Ni in Fm-3m, cubic, free-standing [111] NW (diameter 0.56 nm), periodic cell of 14 atoms, current parallel to the wire, at 300 K
functional: r²SCAN on rescaled PBEsol geometries
remark: not checked against measurements; a lower magnetic state may have been missed; very sensitive to the Fermi level
ballistic conductance (Fermi level shifted by -0.2 eV): 1.69 G₀
ballistic conductance (Fermi level shifted by -0.1 eV): 1.40 G₀
ballistic conductance (Fermi level shifted by +0.1 eV): 3.02 G₀
ballistic conductance (Fermi level shifted by +0.2 eV): 3.05 G₀